Calculated properties

[detailed balance with unit sticking on optB88-vdW//rev-vdW-DF2] N(CH3)3 adsorbate on Al/Cu-terminated η2-CuAl(001) slab (axes b < c < a) (remark: the same calculation in rev-vdW-DF2 missed its lab check on binding energies): log10(k_d/s⁻¹) for desorption at 200 °C = 3.9, log10(k_d/s⁻¹) for desorption at 300 °C = 6.1, log10(k_d/s⁻¹) for desorption at 400 °C = 7.7
[TASK] interstitial H near the interface of HfO2 on In-terminated InP(001), 1.3 Å into the InP from interface 2, the lower cation-terminated (001) face of InP against HfO2, bonded to 1 O at charge +1, bonded to 1 Hf + 1 In at charge -1 (remark: one site in one model; a metastable level in HSE06; its depth differs with its charge; the same calculation in HSE06 missed its lab check): (0/-1) charge transition level above the VBM of InP = 0.61 eV
[ωB97X-D3(BJ)] gas-phase ligand exchange Ru(acac)3 + BH3 → RuH(acac)2 + BH2OC(CH3)(CHC(CH3)(O)), acac: acetylacetonate: ΔS_rxn at 298 K and 1 bar = 41.9 J/(mol K), zero-point energy difference (products minus reactants) = 12.0 kJ/mol
[ωB97M-V//ωB97X-D3(BJ)] gaseous Mg(EtCp)(NH2), name: amido(ethylcyclopentadienyl)magnesium: N 2p component of the MO emptied upon vertical ionization = 62 %, C 2p component of the MO emptied upon vertical ionization = 35 %, r_rms of the orbital vacated on vertical ionisation = 2.3 Å
[DD-PBE0 on HSE06 geometries] α-Al2O3 (R-3c), Ga-Zn pair (Ga_Al–Zn_Al), charge 0, spin 1/2, about C1 symmetry (remark: HSE06, which gave the structure, may spread the hole too far): total aluminum spin population = -0.02 electrons, total gallium spin population = 0.00 electrons, total oxygen spin population = 0.98 electrons, total zinc spin population = 0.04 electrons
[rev-vdW-DF2] bond scission in SiCl2OCH3* to give CH3O* and SiCl2* on ZrSi2(021) with Si termination (axis convention c < a < b): O-Si bond length in the transition state (breaking bond) = 2.32 Å, transition-state imaginary-mode wavenumber with immobile slab atoms, sign dropped = 72 cm⁻¹, q_ads(TS), net Bader charge = -1.08 e, ΔE_ZPE‡ for the forward reaction = -0.05 eV
[r²SCAN on HSE06 geometries] α-quartz GeO2, substitutional Y on the Ge site, charge +1, spin 1, about C1 symmetry, nucleus: Ge with 4 O at 1.73 to 1.78 Å, 1.78 Å from the atom with the most spin (remark: a lower, rearranged state exists; the ground state is unsure): ⁷³Ge quadrupolar coupling constant = -9.13 MHz, net spin within the atom's Voronoi cell = -0.008 electrons
[LAK on r²SCAN geometries] amorphous In-Ga-Zn oxide (In:Ga:Zn = 1:2:1), O atom (bonded to 2 In and 2 Zn; 3.45 Å from the defect) at interstitial H (charge -1; as H on metal; nearest metals In at 1.7 Å, Ga at 2.5 Å, Ga at 3.1 Å, Ga at 3.1 Å and In at 3.2 Å) (remark: such values missed their lab check; a learned potential made the glass; usually not the lowest form at this charge; the sign means little, as η is near 1): electric quadrupole coupling constant C_Q of the O-17 nucleus = 1.88 MHz